First-principles data

[HSE06 on r2SCAN+rVV10 geometries] tetragonal (P42/nmc) ZrO2 with Sr on 6.25% of the cation sites and compensating vacancies on 3.12% of the O sites, with the dopants filling adjacent cation planes in turn, normal to the polar phase's c axis, stress-free, Zr30Sr2O62 cell (remark: not checked against measurements; the tetragonal cell is distorted, and is tetragonal only on average): shift of the highest occupied level from its position in the polar Pca2_1 phase, using anion alignment = 0.02 eV, conduction-band offset relative to the polar Pca21 phase (anion-aligned) = 0.18 eV
[HSE06 on r2SCAN+rVV10 geometries] lanthanum and gallium co-doped monoclinic Hf0.5Zr0.5O2 (P21/c) on 6.25% and 6.25% of cation sites respectively, with 3.12% of O sites vacant for charge compensation, σ = 0, single SQS configuration, Hf14Zr14La2Ga2O62 (remark: not checked against measurements): shift of the highest occupied level from its position in the polar Pca2_1 phase, using anion alignment = -0.03 eV, conduction-band offset relative to the polar Pca21 phase (anion-aligned) = 0.39 eV
[HSE06 on r2SCAN+rVV10 geometries] gadolinium and silicon co-doped monoclinic HfO2 (P21/c) on 6.25% and 3.12% of cation sites respectively, with 1.56% of O sites vacant for charge compensation, σ = 0, single SQS configuration, Hf29Gd2SiO63 (remark: not checked against measurements; 4f levels left out): shift of the highest occupied level from its position in the polar Pca2_1 phase, using anion alignment = 0.05 eV, conduction-band offset relative to the polar Pca21 phase (anion-aligned) = 0.03 eV
[HSE06 on r2SCAN+rVV10 geometries] P42/nmc Hf0.5Zr0.5O2 containing 6.25 cation% Sc, compensating O vacancies on 1.56% and further uncompensated O vacancies on 3.12% of the O sites, σ = 0, single SQS configuration, Hf15Zr15Sc2O61 (remark: not checked against measurements): shift of the highest occupied level from its position in the polar Pca2_1 phase, using anion alignment = 0.71 eV, conduction-band offset relative to the polar Pca21 phase (anion-aligned) = 0.41 eV
[HSE06 on r2SCAN+rVV10 geometries] non-polar orthorhombic (Pbcn) HfO2 with Al on 12.5% of the cation sites, Ge on 6.25% of the cation sites and compensating vacancies on 3.12% of the O sites, stress-free, one quasi-random Hf26Al4Ge2O62 cell (remark: not checked against measurements; the polar phase is strongly distorted): shift of the highest occupied level from its position in the polar Pca2_1 phase, using anion alignment = -0.17 eV, conduction-band offset relative to the polar Pca21 phase (anion-aligned) = -0.50 eV
[HSE06 on r2SCAN+rVV10 geometries] tetragonal (P42/nmc) HfO2 doped with Mo on 6.25% of the cation sites and charge-compensating vacancies on 3.12% of the cation sites, σ = 0, single SQS configuration, Hf29Mo2O64 (remark: not checked against measurements; the tetragonal cell is distorted, and is tetragonal only on average): shift of the highest occupied level from its position in the polar Pca2_1 phase, using anion alignment = -0.16 eV, conduction-band offset relative to the polar Pca21 phase (anion-aligned) = 0.19 eV
[HSE06 on r2SCAN+rVV10 geometries] tetragonal (P42/nmc) HfO2 with Ce on 25% of the cation sites, stress-free, one quasi-random Hf24Ce8O64 cell (remark: not checked against measurements; the tetragonal cell is distorted, and is tetragonal only on average): shift of the highest occupied level from its position in the polar Pca2_1 phase, using anion alignment = -0.06 eV, conduction-band offset relative to the polar Pca21 phase (anion-aligned) = -0.09 eV
[HSE06 on r2SCAN+rVV10 geometries] antipolar orthorhombic (Pbca) HfO2 with Al on 12.5% of the cation sites and Ta on 12.5% of the cation sites, stress-free, one quasi-random Hf24Al4Ta4O64 cell (remark: not checked against measurements): shift of the highest occupied level from its position in the polar Pca2_1 phase, using anion alignment = -0.05 eV, conduction-band offset relative to the polar Pca21 phase (anion-aligned) = -0.26 eV
[HSE06 on r2SCAN+rVV10 geometries] centrosymmetric orthorhombic (Pbcn) Hf0.5Zr0.5O2 with Sn dopants on 6.25% of the metal sites, σ = 0, single SQS configuration, Hf15Zr15Sn2O64 (remark: not checked against measurements): shift of the highest occupied level from its position in the polar Pca2_1 phase, using anion alignment = -0.40 eV, conduction-band offset relative to the polar Pca21 phase (anion-aligned) = 0.11 eV
[HSE06 on r2SCAN+rVV10 geometries] P21/c ZrO2 with 6.25% of the cations replaced by Nd, charge-balanced by O vacancies at 1.56% site concentration, σ = 0, single SQS configuration, Zr30Nd2O63 (remark: not checked against measurements; 4f levels left out): shift of the highest occupied level from its position in the polar Pca2_1 phase, using anion alignment = -0.03 eV, conduction-band offset relative to the polar Pca21 phase (anion-aligned) = 0.10 eV
[HSE06 on r2SCAN+rVV10 geometries] nonpolar orthorhombic Pbcn Hf0.5Zr0.5O2 co-doped with 6.25% Ta on the cation sublattice and 3.12% N on the anion sublattice, σ = 0, single SQS configuration, Hf15Zr15Ta2O62N2 (remark: not checked against measurements): shift of the highest occupied level from its position in the polar Pca2_1 phase, using anion alignment = 0.00 eV, conduction-band offset relative to the polar Pca21 phase (anion-aligned) = 0.20 eV
[HSE06 on r2SCAN+rVV10 geometries] In,Nb:HfO2, orthorhombic Pbcn, 12.5% In + 12.5% Nb on cation sites, σ = 0, single SQS configuration, Hf24In4Nb4O64 (remark: not checked against measurements): shift of the highest occupied level from its position in the polar Pca2_1 phase, using anion alignment = -0.31 eV, conduction-band offset relative to the polar Pca21 phase (anion-aligned) = 0.13 eV
[HSE06 on r2SCAN+rVV10 geometries] t-phase Hf0.5Zr0.5O2 (P42/nmc) with 6.25% Mg (cation-site basis) and 3.12% compensating O vacancies (O-site basis), σ = 0, single SQS configuration, Hf15Zr15Mg2O62 (remark: not checked against measurements): shift of the highest occupied level from its position in the polar Pca2_1 phase, using anion alignment = -0.15 eV, conduction-band offset relative to the polar Pca21 phase (anion-aligned) = 0.30 eV
[HSE06 on r2SCAN+rVV10 geometries] yttrium and gallium co-doped monoclinic ZrO2 (P21/c) on 6.25% and 6.25% of cation sites respectively, with 3.12% of O sites vacant for charge compensation, σ = 0, single SQS configuration, Zr28Y2Ga2O62 (remark: not checked against measurements): shift of the highest occupied level from its position in the polar Pca2_1 phase, using anion alignment = -0.02 eV, conduction-band offset relative to the polar Pca21 phase (anion-aligned) = 0.09 eV
[HSE06 on r2SCAN+rVV10 geometries] P21/c Hf0.5Zr0.5O2 with 12.5% of the cations replaced by Bi, charge-balanced by O vacancies at 3.12% site concentration, σ = 0, single SQS configuration, Hf14Zr14Bi4O62 (remark: not checked against measurements): shift of the highest occupied level from its position in the polar Pca2_1 phase, using anion alignment = 0.16 eV, conduction-band offset relative to the polar Pca21 phase (anion-aligned) = 0.11 eV
[HSE06 on r2SCAN+rVV10 geometries] antipolar orthorhombic (Pbca) ZrO2 with Ga on 12.5% of the cation sites and F on 6.25% of the anion sites, stress-free, one quasi-random Zr28Ga4O60F4 cell (remark: not checked against measurements): shift of the highest occupied level from its position in the polar Pca2_1 phase, using anion alignment = 0.01 eV, conduction-band offset relative to the polar Pca21 phase (anion-aligned) = -0.20 eV